First-principles data

## tetragonal LuCu2O4 (space group I41/a)
MGGAC results
net magnetization: 0.14 μ_B/atom

## Ca3InO (space group P63/mmc), (11-20) surface, 10.2 Å film
r2SCAN results
surface energy σ: 0.96 J m-2

## WAl, (001) film, about 11 Å thick, with Ni for the outermost Al
r2SCAN results
WF: 4.15 eV

## tetragonal Fe7Co5Pd2 (space group P4/mmm)
HSE06 results
density of electronic states g(E) within roughly 0.4 eV on either side of the Fermi level: 0.281 states/eV per atom
spin polarization around the Fermi energy: -21.13 %
largest on-site spin moment: 3.490 μ_B

## (001) monoclinic FeAs4 surface (space group C2/m), slab thickness = 18.6 Å
PBEsol results
average nearest-neighbor distance ⟨d_NN⟩: 2.314 angstrom
distance between the top and bottom atomic planes of the slab: 17.00 angstrom
minimum distance between any two atoms: 2.276 angstrom

## (11-20) trigonal MoZnInF6 surface (space group P312), slab thickness = 11.0 Å
HSE12s results
net magnetization: 0.33 μ_B/atom

## rhombohedral GeAs2Te4 (space group R-3m), vanadium substituting for Ge, on 1 of 4 sublattice sites
MGGAC results
total spin moment m_s of the cell: 3 μ_B
largest on-site spin moment: 2.563 μ_B

## Zr2Co3Si5 (space group C2/c), Al substituting for Si (site 1 of 3), 1 in 20
PBEsol results
density of electronic states g(E) within roughly 0.4 eV on either side of the Fermi level: 0.392 states/eV per atom
spin polarization around the Fermi energy: -1.18 %
total spin moment m_s of the cell: 0.956 μ_B
largest on-site spin moment: 0.285 μ_B